Calculated properties

Compound	Space group	System	Method	Result
AcPt2Sn2	C2/m	(401) surface	r2SCAN meta-GGA	surface energy 0.91 J/m²
GaSb: GaSb with 2 Si added, and 1 Ga and 2 Sb removed, in charge state −2, structure 774af5	-	-	PBEsol	energy from the start -0.09 eV